Calculated properties

| crystal | system | functional | remark | quadrupole coupling C_Q of ¹⁷O [MHz] | field-gradient asymmetry η |
|---|---|---|---|---|---|
| amorphous InGaZnO4 with a low mass density of 4.75 g cm⁻³ | O atom (bonded to 4 Zn; 2.70 Å from the defect) at an O vacancy holding one H (charge +1; as H on metal; the missing O was bonded to 2 In and 1 Zn; nearest metals In at 2.1 Å, Zn at 2.5 Å, In at 2.6 Å, Zn at 2.9 Å and Zn at 3.7 Å) | r²SCAN | such values missed their lab check; a learned potential made the glass | 2.32 | 0.61 |